Relaxed structures from a DFT study of interstitial C near the interface of SiO2 on 4H-SiC(1-100)

They can include metastable forms and reference structures, such as a clean host or a free molecule. Learned potentials proposed many of the starting structures, and made any amorphous part.

A periodic cell (C81H4O69Si112, charge -1, net moment 1 μB), relaxed in r2SCAN:
266
Lattice="12.3112 0 0 0 10.0772 0 -0.1149 0.7693 25.09" pbc="T T T"
Si 4.522 5.317 0.175
C 1.454 7.217 0.221
C 4.585 7.222 0.191
H 3.021 10.073 0.191
Si 1.452 5.329 0.305
C 10.675 7.065 0.332
Si 10.701 5.174 0.354
C 7.627 7.321 0.487
C 6.071 4.601 0.984
Si 6.064 2.722 1.13
Si 3.002 2.831 1.136
C 9.111 4.57 1.097
Si 3.027 7.8 1.129
Si 9.171 2.736 1.226
Si 12.27 2.694 1.162
C 12.276 4.58 1.173
C 3.009 4.72 1.182
Si 6.088 7.83 1.197
Si 12.23 7.792 1.158
Si 9.169 7.857 1.202
C 3.017 9.671 1.214
C 6.107 9.716 1.239
C 9.199 9.74 1.24
C 12.211 9.674 1.205
Si 1.472 0.232 2.048
C 1.502 2.127 2.037
C 4.515 2.155 2.025
Si 7.639 0.241 2.114
Si 10.714 0.248 2.124
Si 4.553 0.262 2.057
C 7.609 2.132 2.069
C 10.734 2.136 2.092
Si 6.1 5.27 2.835
Si 12.254 5.242 2.945
Si 3.022 5.292 2.946
Si 9.14 5.27 2.869
C 12.253 7.143 2.935
C 3.018 7.181 2.929
C 6.072 7.163 2.96
C 9.195 7.166 2.964
Si 1.487 2.748 3.821
Si 4.544 2.759 3.805
Si 7.628 2.755 3.821
Si 10.72 2.757 3.841
C 1.486 4.636 3.845
C 4.568 4.643 3.798
C 7.621 4.642 3.79
C 10.695 4.64 3.811
Si 1.479 7.786 3.822
Si 4.552 7.793 3.833
Si 7.637 7.774 3.824
Si 10.722 7.773 3.844
C 1.473 9.676 3.836
C 4.556 9.685 3.839
C 7.644 9.666 3.872
C 10.721 9.665 3.877
Si 3.016 0.225 4.716
Si 6.097 0.226 4.719
Si 9.182 0.222 4.743
Si 12.257 0.225 4.736
C 3.016 2.121 4.713
C 6.089 2.122 4.697
C 9.176 2.121 4.723
C 12.258 2.123 4.724
Si 1.482 5.26 5.616
Si 4.568 5.263 5.578
Si 7.637 5.264 5.574
Si 10.712 5.263 5.589
C 1.485 7.155 5.615
C 4.557 7.158 5.614
C 7.648 7.154 5.608
C 10.729 7.153 5.625
Si 3.018 2.738 6.478
Si 6.103 2.737 6.46
Si 9.186 2.739 6.492
Si 12.254 2.741 6.491
C 3.031 4.628 6.499
C 6.1 4.625 6.466
C 9.182 4.628 6.484
C 12.245 4.629 6.503
Si 3.026 7.773 6.502
Si 6.11 7.776 6.483
Si 9.188 7.775 6.498
Si 12.259 7.774 6.512
C 3.019 9.663 6.501
C 6.108 9.664 6.497
C 9.193 9.665 6.519
C 12.261 9.663 6.516
C 4.566 2.107 7.336
C 1.474 2.11 7.373
C 7.642 2.109 7.362
C 10.728 2.118 7.406
Si 1.483 10.292 7.391
Si 4.566 10.288 7.365
Si 7.651 10.292 7.38
Si 10.73 10.295 7.407
Si 6.106 5.249 8.234
Si 3.037 5.248 8.284
Si 9.191 5.253 8.262
Si 12.245 5.251 8.284
C 3.038 7.142 8.291
C 6.127 7.141 8.256
C 9.196 7.146 8.279
C 12.259 7.144 8.302
Si 1.469 2.72 9.137
Si 4.576 2.726 9.087
Si 7.646 2.728 9.127
C 7.64 4.616 9.103
C 4.579 9.638 9.137
Si 10.733 2.735 9.192
C 1.474 4.61 9.157
C 4.593 4.615 9.173
C 10.711 4.626 9.216
Si 1.495 7.764 9.171
Si 4.605 7.753 9.151
Si 7.66 7.769 9.158
Si 10.717 7.77 9.191
C 1.484 9.651 9.175
C 7.665 9.654 9.158
C 10.742 9.659 9.193
C 3.036 2.066 9.925
C 6.093 2.087 9.969
C 9.179 2.097 10.031
Si 3.044 10.246 10.022
Si 6.114 10.28 10.007
C -0.032 2.115 10.122
Si -0.037 10.289 10.102
Si 9.201 10.291 10.059
Si 7.639 5.248 10.849
Si 1.476 5.25 10.922
C 4.654 7.127 10.939
C 7.671 7.147 10.944
Si 4.639 5.233 10.984
Si 10.709 5.271 11.021
C 1.507 7.141 10.951
C 10.704 7.165 11.001
Si 3.024 2.711 11.622
Si 6.057 2.684 11.72
Si 9.198 2.694 11.803
C 3.026 4.599 11.754
C 9.114 4.571 11.78
Si 3.102 7.71 11.786
Si -0.042 7.774 11.826
Si 6.165 7.809 11.839
C 3.064 9.581 11.809
C 6.129 9.684 11.777
Si -0.027 2.764 11.937
C 6.2 4.559 11.865
C -0.05 4.658 11.926
Si 9.169 7.827 11.877
C -0.026 9.637 11.906
C 9.212 9.704 11.854
C 4.505 2.098 12.598
C 7.593 2.117 12.643
C 1.601 2.058 12.665
C 10.723 2.096 12.732
Si 1.565 10.228 12.716
Si 4.583 10.285 12.664
Si 7.64 10.327 12.694
Si 10.755 10.298 12.811
O 8.694 4.946 13.155
O 3.284 6.936 13.241
O 12.22 7.105 13.326
Si 7.151 4.45 13.522
Si 2.992 5.344 13.459
O 6.38 7.488 13.467
O 8.979 7.557 13.507
Si 0.083 5.505 13.606
H 10.652 2.491 13.755
O 7.299 2.839 13.895
O 2.112 2.539 13.965
Si 3.759 2.778 14.132
H 4.622 9.829 14.069
O 1.563 5.262 14.198
O 7.606 9.701 14.209
O 4.003 4.405 14.335
Si 7.66 8.067 14.342
O 1.751 9.724 14.252
O 10.832 9.825 14.384
O 11.393 5.033 14.776
O 6.661 5.12 14.869
O 4.199 2.05 15.48
Si 1.792 8.964 15.681
O 2.823 7.702 15.751
O 7.678 7.736 15.925
O 0.268 8.467 15.939
Si 11.213 9.347 15.892
Si 11.369 4.597 16.331
O 11.085 3.002 16.394
Si 6.134 5.122 16.39
O 5.109 6.374 16.458
O 10.001 8.556 16.573
O 11.532 0.524 16.848
Si 4.029 7.497 16.831
O 2.301 10.029 16.807
Si 4.22 2.799 16.915
O 5.516 3.734 16.943
O 10.141 5.348 17.032
O 2.994 3.84 17.083
O 0.472 4.862 17.115
O 4.667 9.001 17.065
Si 8.564 8.217 17.234
O 7.442 5.201 17.284
Si 11.758 1.969 17.447
O 1.004 2.355 17.653
Si 3.636 10.099 17.745
Si 1.566 3.87 17.817
O 4.195 1.536 17.932
Si 8.848 5.406 17.998
O 7.845 9.481 17.982
O 3.333 7.074 18.235
O 8.76 7.016 18.341
O 11.124 2.152 18.911
O 8.983 4.188 19.07
O 3.32 9.531 19.232
O 1.839 4.259 19.356
O 9.784 9.714 19.524
Si 8.175 10.028 19.503
Si 3.553 7.952 19.588
O 7.988 1.602 19.71
O 5.078 7.721 20.037
O 12.159 8.24 20.024
Si 8.617 3.067 20.23
Si 11.357 2.122 20.518
O 7.268 9.123 20.545
Si 10.984 9.274 20.524
O 2.414 7.486 20.614
Si 1.247 4.339 20.861
O 0.212 3.107 21.034
O 0.495 5.777 20.992
Si 0.848 7.364 20.994
O 11.69 10.675 20.966
O 9.943 2.657 21.077
Si 6.265 7.929 21.135
O 7.733 3.954 21.257
O 6.934 6.459 21.339
O 10.164 8.488 21.63
O 2.459 4.152 21.946
Si 7.829 5.333 22.136
O 9.317 6.066 22.255
O 0.66 7.974 22.472
O 5.439 8.293 22.476
Si 9.572 7.599 22.795
O 2.944 8.999 23.145
O 8.096 8.162 23.206
Si 2.734 4.545 23.496
O 7.399 4.862 23.629
Si 1.401 8.825 23.626
Si 4.494 8.906 23.622
O 4.067 5.475 23.746
O 0.746 10.333 23.688
O 5.004 10.46 23.738
O 10.47 0.838 23.898
O 7.638 0.881 23.927
O 1.435 5.451 23.892
O 10.619 8.034 23.977
H 10.695 5.486 24.051
C 7.595 7.465 24.321
Si 6.156 1.1 24.609
Si 11.956 1.058 24.574
Si 9.064 1.215 24.642
O 2.842 3.303 24.577
O 5.904 2.705 24.769
O 12.182 2.681 24.773
O 9.106 2.835 24.827
Si 7.493 5.815 25.01

A periodic cell (C81H4O69Si112), relaxed in r2SCAN:
266
Lattice="12.3112 0 0 0 10.0772 0 -0.1149 0.7693 25.09" pbc="T T T"
Si 4.489 5.308 0.184
C 1.452 7.213 0.217
C 4.58 7.211 0.204
H 3.018 10.064 0.189
Si 1.443 5.325 0.3
C 10.7 7.067 0.313
Si 10.693 5.172 0.367
C 7.61 7.428 0.501
C 6.044 4.591 0.994
Si 6.053 2.7 1.144
Si 2.993 2.821 1.131
C 9.079 4.575 1.082
Si 3.013 7.794 1.136
Si 9.162 2.73 1.22
Si 12.268 2.692 1.156
C 12.265 4.579 1.168
C 2.993 4.711 1.187
Si 12.244 7.792 1.172
Si 9.214 7.938 1.162
C 3.014 9.663 1.213
C 6.114 9.695 1.237
C 12.212 9.674 1.202
C 9.209 9.785 1.235
Si 6.032 7.81 1.26
C 1.496 2.124 2.034
C 4.509 2.142 2.023
Si 1.471 0.229 2.052
Si 4.546 0.249 2.061
Si 7.639 0.243 2.122
Si 10.725 0.266 2.127
C 7.604 2.131 2.071
C 10.729 2.149 2.084
Si 12.247 5.242 2.946
Si 6.081 5.254 2.867
Si 9.125 5.272 2.868
C 12.251 7.142 2.937
C 3.008 7.175 2.933
C 9.179 7.176 2.906
Si 3.007 5.287 2.952
C 6.054 7.146 2.988
Si 1.479 2.744 3.822
Si 4.535 2.748 3.812
Si 7.623 2.751 3.83
Si 10.711 2.76 3.841
C 1.474 4.633 3.844
C 4.552 4.633 3.801
C 7.613 4.641 3.791
C 10.68 4.645 3.799
Si 1.472 7.785 3.832
Si 7.633 7.776 3.826
Si 10.713 7.776 3.831
C 1.467 9.674 3.835
C 4.55 9.678 3.84
Si 4.532 7.787 3.854
C 7.64 9.665 3.869
C 10.714 9.667 3.869
Si 3.008 0.222 4.723
Si 6.091 0.223 4.725
Si 9.178 0.222 4.748
Si 12.251 0.224 4.739
C 3.007 2.116 4.711
C 6.083 2.118 4.695
C 9.171 2.121 4.72
C 12.248 2.123 4.718
Si 1.472 5.258 5.62
Si 4.556 5.258 5.589
Si 7.63 5.262 5.583
Si 10.7 5.264 5.588
C 1.477 7.153 5.617
C 4.546 7.153 5.621
C 7.645 7.153 5.6
C 10.714 7.154 5.607
Si 3.009 2.735 6.482
Si 6.095 2.735 6.465
Si 9.179 2.738 6.497
Si 12.245 2.74 6.492
C 3.02 4.624 6.498
C 6.092 4.623 6.465
C 9.174 4.626 6.48
C 12.233 4.629 6.496
Si 3.016 7.771 6.512
Si 6.104 7.774 6.486
Si 9.181 7.776 6.5
Si 12.248 7.774 6.509
C 3.011 9.661 6.5
C 6.102 9.662 6.495
C 9.187 9.664 6.516
C 12.252 9.662 6.512
C 4.559 2.105 7.334
C 1.464 2.108 7.369
C 7.635 2.107 7.359
C 10.72 2.116 7.404
Si 1.475 10.291 7.394
Si 4.559 10.286 7.369
Si 7.644 10.291 7.383
Si 10.724 10.295 7.41
Si 6.099 5.247 8.237
Si 3.028 5.246 8.288
Si 9.184 5.252 8.264
Si 12.235 5.25 8.284
C 3.03 7.14 8.291
C 6.122 7.139 8.253
C 9.19 7.145 8.275
C 12.249 7.143 8.295
Si 1.461 2.719 9.139
Si 4.569 2.724 9.089
Si 7.64 2.727 9.129
C 7.633 4.615 9.1
C 4.573 9.636 9.135
Si 10.727 2.733 9.194
C 1.465 4.608 9.153
C 4.586 4.613 9.171
C 10.704 4.625 9.213
Si 1.486 7.763 9.171
Si 4.598 7.752 9.153
Si 7.654 7.768 9.159
Si 10.709 7.769 9.193
C 1.476 9.65 9.172
C 7.658 9.653 9.156
C 10.735 9.658 9.19
C 3.028 2.065 9.922
C 6.087 2.086 9.966
C 9.173 2.095 10.029
Si 3.037 10.244 10.023
Si 6.108 10.279 10.008
C -0.039 2.115 10.12
Si -0.044 10.288 10.103
Si 9.195 10.29 10.061
Si 7.633 5.248 10.848
Si 1.469 5.249 10.921
C 1.5 7.14 10.947
C 4.649 7.126 10.937
C 7.666 7.146 10.942
Si 4.633 5.232 10.985
Si 10.704 5.271 11.02
C 10.698 7.164 10.998
Si 3.017 2.71 11.621
Si 6.051 2.684 11.72
Si 9.193 2.692 11.802
C 3.02 4.599 11.75
C 9.11 4.569 11.775
Si 3.096 7.709 11.785
Si -0.048 7.775 11.825
Si 6.159 7.809 11.839
C 3.058 9.58 11.807
C 6.123 9.683 11.775
Si -0.033 2.764 11.939
C 6.195 4.558 11.861
C -0.056 4.658 11.922
Si 9.164 7.826 11.877
C -0.031 9.637 11.904
C 9.206 9.703 11.852
C 4.499 2.098 12.594
C 7.587 2.117 12.64
C 1.595 2.058 12.665
C 10.717 2.095 12.73
Si 1.559 10.228 12.716
Si 4.577 10.284 12.664
Si 7.634 10.327 12.694
Si 10.749 10.298 12.81
O 8.692 4.945 13.148
O 3.278 6.936 13.238
O 12.215 7.105 13.324
Si 7.15 4.449 13.518
Si 2.988 5.344 13.457
O 6.374 7.488 13.466
O 8.972 7.556 13.506
Si 0.08 5.505 13.602
H 10.645 2.491 13.753
O 7.294 2.838 13.891
O 2.109 2.54 13.963
Si 3.756 2.779 14.13
H 4.616 9.827 14.068
O 1.559 5.261 14.195
O 7.6 9.701 14.207
O 4.002 4.406 14.33
Si 7.654 8.068 14.341
O 1.747 9.723 14.251
O 10.827 9.822 14.381
O 11.389 5.029 14.768
O 6.668 5.123 14.865
O 4.2 2.052 15.477
Si 1.79 8.965 15.681
O 2.821 7.703 15.751
O 7.675 7.742 15.926
O 0.266 8.47 15.942
Si 11.212 9.352 15.89
Si 11.37 4.608 16.325
O 11.074 3.016 16.405
Si 6.139 5.123 16.384
O 5.118 6.379 16.444
O 9.997 8.57 16.58
O 11.531 0.533 16.839
Si 4.04 7.5 16.816
O 2.303 10.028 16.808
Si 4.225 2.803 16.91
O 5.521 3.738 16.94
O 10.151 5.378 17.021
O 2.999 3.844 17.078
O 0.476 4.87 17.106
O 4.675 9.005 17.054
Si 8.56 8.227 17.231
O 7.447 5.203 17.281
Si 11.757 1.977 17.441
O 1.002 2.363 17.649
Si 3.645 10.104 17.733
Si 1.568 3.877 17.804
O 4.2 1.54 17.929
Si 8.855 5.421 17.982
O 7.838 9.488 17.988
O 3.365 7.07 18.23
O 8.754 7.027 18.343
O 11.125 2.145 18.911
O 9.007 4.203 19.057
O 3.343 9.532 19.226
O 1.839 4.267 19.347
O 9.777 9.721 19.536
Si 8.174 10.051 19.495
Si 3.56 7.955 19.574
O 7.993 1.623 19.697
O 12.137 8.233 20.026
O 5.073 7.717 20.078
Si 8.638 3.081 20.205
Si 11.363 2.125 20.514
Si 10.981 9.284 20.525
O 2.414 7.485 20.589
O 7.265 9.169 20.564
Si 1.249 4.34 20.848
O 0.217 3.108 21.035
O 0.494 5.778 20.991
Si 0.853 7.362 20.971
O 11.692 10.678 20.974
O 9.948 2.663 21.074
Si 6.279 7.962 21.128
O 7.756 3.985 21.234
O 7.043 6.541 21.351
O 10.15 8.52 21.654
O 2.461 4.155 21.939
Si 7.914 5.365 22.079
O 9.44 6.026 22.19
O 0.682 7.98 22.448
O 5.525 8.292 22.529
Si 9.761 7.515 22.8
O 2.963 8.969 23.142
Si 2.726 4.54 23.487
O 8.347 7.982 23.469
O 7.474 4.936 23.589
Si 1.409 8.818 23.615
Si 4.508 8.898 23.628
O 0.763 10.33 23.688
O 4.999 10.458 23.744
O 4.06 5.475 23.751
O 10.475 0.83 23.898
O 7.645 0.852 23.925
O 1.428 5.446 23.89
O 10.826 7.976 23.963
H 10.651 5.475 24.065
C 7.565 7.489 24.451
Si 6.161 1.089 24.606
Si 11.967 1.053 24.569
Si 9.07 1.232 24.626
O 2.841 3.3 24.572
O 5.929 2.699 24.772
O 12.177 2.678 24.768
O 9.089 2.851 24.807
Si 7.433 5.734 25.027

A periodic cell (C81H4O69Si112), relaxed in r2SCAN:
266
Lattice="12.3112 0 0 0 10.0772 0 -0.1149 0.7693 25.09" pbc="T T T"
Si 4.489 5.308 0.184
C 1.452 7.213 0.217
C 4.581 7.211 0.204
H 3.018 10.064 0.189
Si 1.443 5.325 0.3
C 10.7 7.067 0.313
Si 10.693 5.173 0.367
C 7.61 7.428 0.501
C 6.044 4.591 0.994
Si 6.053 2.7 1.144
Si 2.993 2.821 1.131
C 9.08 4.575 1.082
Si 3.013 7.794 1.136
Si 9.162 2.73 1.22
Si 12.268 2.692 1.156
C 12.265 4.579 1.168
C 2.993 4.711 1.187
Si 12.244 7.792 1.172
Si 9.214 7.938 1.162
C 3.014 9.663 1.213
C 6.114 9.695 1.237
C 12.212 9.674 1.203
C 9.209 9.785 1.235
Si 6.032 7.81 1.26
C 1.496 2.124 2.034
C 4.509 2.142 2.023
Si 1.471 0.229 2.052
Si 4.546 0.249 2.061
Si 7.639 0.243 2.122
Si 10.725 0.266 2.127
C 7.604 2.131 2.071
C 10.729 2.149 2.084
Si 12.247 5.242 2.946
Si 6.081 5.254 2.867
Si 9.125 5.273 2.868
C 12.251 7.142 2.937
C 3.008 7.175 2.933
C 9.179 7.176 2.907
Si 3.007 5.287 2.952
C 6.054 7.146 2.988
Si 1.479 2.744 3.822
Si 4.535 2.748 3.812
Si 7.623 2.751 3.83
Si 10.711 2.76 3.841
C 1.474 4.633 3.844
C 4.552 4.633 3.801
C 7.613 4.641 3.791
C 10.68 4.645 3.799
Si 1.472 7.785 3.832
Si 7.633 7.776 3.826
Si 10.713 7.776 3.831
C 1.467 9.674 3.835
C 4.55 9.678 3.84
Si 4.532 7.787 3.854
C 7.64 9.665 3.869
C 10.714 9.667 3.869
Si 3.008 0.222 4.723
Si 6.091 0.223 4.725
Si 9.178 0.222 4.748
Si 12.251 0.224 4.739
C 3.007 2.116 4.711
C 6.083 2.118 4.695
C 9.171 2.121 4.72
C 12.248 2.123 4.718
Si 1.472 5.258 5.62
Si 4.556 5.258 5.589
Si 7.63 5.262 5.583
Si 10.7 5.264 5.588
C 1.477 7.153 5.617
C 4.546 7.153 5.621
C 7.646 7.153 5.6
C 10.714 7.154 5.607
Si 3.009 2.735 6.482
Si 6.095 2.735 6.465
Si 9.18 2.738 6.497
Si 12.245 2.74 6.492
C 3.02 4.624 6.498
C 6.092 4.623 6.465
C 9.174 4.626 6.48
C 12.233 4.629 6.496
Si 3.016 7.771 6.512
Si 6.104 7.774 6.486
Si 9.181 7.776 6.5
Si 12.248 7.774 6.509
C 3.011 9.661 6.5
C 6.102 9.662 6.495
C 9.187 9.664 6.516
C 12.252 9.662 6.512
C 4.559 2.105 7.334
C 1.464 2.108 7.369
C 7.636 2.107 7.359
C 10.72 2.116 7.404
Si 1.475 10.291 7.394
Si 4.559 10.286 7.369
Si 7.644 10.291 7.384
Si 10.724 10.295 7.41
Si 6.099 5.247 8.237
Si 3.028 5.246 8.288
Si 9.184 5.252 8.264
Si 12.235 5.25 8.284
C 3.03 7.14 8.291
C 6.122 7.139 8.253
C 9.19 7.145 8.275
C 12.249 7.143 8.295
Si 1.461 2.719 9.139
Si 4.569 2.724 9.089
Si 7.64 2.727 9.129
C 7.633 4.615 9.1
C 4.573 9.636 9.136
Si 10.727 2.733 9.194
C 1.465 4.608 9.153
C 4.586 4.613 9.171
C 10.704 4.625 9.213
Si 1.486 7.763 9.171
Si 4.599 7.752 9.153
Si 7.654 7.768 9.159
Si 10.709 7.769 9.193
C 1.476 9.65 9.172
C 7.658 9.653 9.156
C 10.735 9.658 9.19
C 3.028 2.065 9.922
C 6.087 2.086 9.966
C 9.173 2.095 10.029
Si 3.037 10.244 10.023
Si 6.108 10.279 10.008
C -0.039 2.115 10.12
Si -0.044 10.288 10.103
Si 9.195 10.29 10.061
Si 7.633 5.248 10.848
Si 1.469 5.249 10.921
C 1.5 7.14 10.947
C 4.649 7.126 10.937
C 7.666 7.146 10.942
Si 4.633 5.232 10.986
Si 10.704 5.271 11.02
C 10.698 7.164 10.998
Si 3.017 2.71 11.621
Si 6.051 2.684 11.72
Si 9.193 2.692 11.802
C 3.02 4.599 11.75
C 9.11 4.569 11.775
Si 3.096 7.709 11.785
Si -0.048 7.775 11.825
Si 6.159 7.809 11.84
C 3.058 9.58 11.807
C 6.123 9.683 11.776
Si -0.033 2.764 11.939
C 6.195 4.558 11.862
C -0.056 4.658 11.922
Si 9.164 7.826 11.877
C -0.031 9.637 11.904
C 9.206 9.703 11.852
C 4.499 2.098 12.594
C 7.587 2.117 12.64
C 1.595 2.058 12.665
C 10.717 2.095 12.73
Si 1.56 10.228 12.716
Si 4.577 10.284 12.664
Si 7.634 10.327 12.694
Si 10.749 10.298 12.81
O 8.692 4.945 13.149
O 3.278 6.936 13.238
O 12.215 7.105 13.324
Si 7.15 4.449 13.519
Si 2.988 5.344 13.457
O 6.374 7.488 13.466
O 8.972 7.556 13.506
Si 0.08 5.505 13.602
H 10.645 2.491 13.753
O 7.294 2.838 13.891
O 2.108 2.54 13.963
Si 3.756 2.779 14.13
H 4.616 9.828 14.068
O 1.559 5.261 14.195
O 7.6 9.701 14.207
O 4.002 4.406 14.331
Si 7.654 8.068 14.341
O 1.747 9.724 14.251
O 10.827 9.822 14.381
O 11.388 5.029 14.767
O 6.668 5.123 14.865
O 4.2 2.052 15.477
Si 1.79 8.965 15.681
O 2.821 7.703 15.751
O 7.675 7.742 15.926
O 0.265 8.47 15.942
Si 11.212 9.352 15.89
Si 11.37 4.607 16.325
O 11.074 3.015 16.405
Si 6.138 5.123 16.384
O 5.118 6.379 16.443
O 9.997 8.57 16.579
O 11.531 0.533 16.84
Si 4.04 7.501 16.816
O 2.302 10.028 16.809
Si 4.224 2.803 16.91
O 5.52 3.738 16.94
O 10.149 5.377 17.02
O 2.998 3.845 17.078
O 0.475 4.87 17.106
O 4.675 9.005 17.054
Si 8.56 8.226 17.231
O 7.446 5.203 17.282
Si 11.757 1.976 17.441
O 1.002 2.363 17.649
Si 3.645 10.104 17.733
Si 1.568 3.877 17.804
O 4.2 1.54 17.929
Si 8.855 5.421 17.982
O 7.838 9.488 17.988
O 3.364 7.07 18.23
O 8.754 7.027 18.343
O 11.126 2.145 18.911
O 9.008 4.203 19.057
O 3.343 9.532 19.226
O 1.838 4.267 19.347
O 9.777 9.721 19.536
Si 8.174 10.051 19.495
Si 3.56 7.955 19.574
O 7.993 1.623 19.697
O 12.138 8.234 20.026
O 5.073 7.717 20.078
Si 8.638 3.081 20.205
Si 11.364 2.125 20.514
Si 10.981 9.284 20.525
O 2.414 7.485 20.589
O 7.265 9.169 20.564
Si 1.249 4.34 20.848
O 0.217 3.108 21.035
O 0.494 5.778 20.991
Si 0.853 7.362 20.971
O 11.693 10.678 20.974
O 9.948 2.663 21.074
Si 6.279 7.962 21.128
O 7.756 3.985 21.234
O 7.043 6.541 21.351
O 10.15 8.52 21.654
O 2.461 4.155 21.939
Si 7.915 5.366 22.079
O 9.44 6.026 22.19
O 0.682 7.98 22.448
O 5.525 8.292 22.528
Si 9.762 7.515 22.8
O 2.963 8.969 23.142
Si 2.726 4.54 23.487
O 8.348 7.982 23.469
O 7.474 4.937 23.589
Si 1.409 8.818 23.615
Si 4.508 8.898 23.628
O 0.763 10.33 23.688
O 4.999 10.458 23.744
O 4.06 5.475 23.751
O 10.475 0.83 23.898
O 7.645 0.852 23.925
O 1.428 5.446 23.89
O 10.826 7.977 23.963
H 10.651 5.475 24.065
C 7.565 7.489 24.451
Si 6.161 1.089 24.606
Si 11.967 1.053 24.569
Si 9.07 1.232 24.626
O 2.841 3.3 24.572
O 5.929 2.699 24.772
O 12.177 2.678 24.768
O 9.089 2.852 24.807
Si 7.433 5.734 25.027
